Simulation summary

Crystal  Space group  System  Method  Remark  Result
MnVTe4  P-6m2, no. 187  -  LDA  -  density of states within about 0.2 eV of the Fermi energy 0.579 states/eV per atom; degree of spin polarisation around EF -25.12 %; largest atomic spin magnetic moment 3.285 μB
CaTl2Si2  P4mm, no. 99  -  PBEsol  doubtful  density of states within about 0.2 eV of the Fermi energy 0.238 states/eV per atom
WReO6  -  sheet  PBEsol  -  average nearest-neighbor distance ⟨dNN⟩ 1.799 Å; thickness t measured between outermost atomic centres 6.256 Å; unit cell dimension a 3.726 Å; b lattice parameter 3.750 Å; ⟨d⟩ from the Re site to its 5 NNs 1.854 Å
NiAl2  P-3m1, no. 164  -2.4% uniaxial strain parallel to [0001]  rev-vdW-DF2  -  lowest zone-centre optic mode frequency (negative when imaginary) 177.9 cm-1